With r²SCAN, we obtain for indium arsenide (InAs) (#216) (under a constant hydrostatic tension of 2 GPa, in tension along [100], other stresses relaxed, stress and strain counted from the hydrostatic state) a [010] lateral strain at a longitudinal tensile strain of 1% of -0.3 %, a [010] lateral strain at a longitudinal tensile strain of 2.5% of -0.8 %, a [010] lateral strain at a longitudinal tensile strain of 5% of -1.5 %, a [010] lateral strain at a longitudinal tensile strain of 7.5% of -2.2 %, a [010] lateral strain at a longitudinal tensile strain of 10% of -2.7 % and a [010] lateral strain at a longitudinal tensile strain of 12.5% of -3.2 %. Calculations on TaAl3 (I4/mmm) (D022 structure, under a constant hydrostatic pressure of 4 GPa, in tension along [100], other stresses relaxed, stress and strain counted from the hydrostatic state) with r²SCAN (remark: past the first instability in r2SCAN) yield a strain perpendicular to both the pulling direction and [010] at 13.8% axial extension of -0.1 %, a strain perpendicular to both the pulling direction and [010] at 14.6% axial extension of 0.1 %, a strain perpendicular to both the pulling direction and [010] at 15% axial extension of 0.3 %, a strain perpendicular to both the pulling direction and [010] at 15.6% axial extension of 0.7 %, a strain perpendicular to both the pulling direction and [010] at 16.2% axial extension of 1.8 % and a strain perpendicular to both the pulling direction and [010] at 17.5% axial extension of 6.8 %.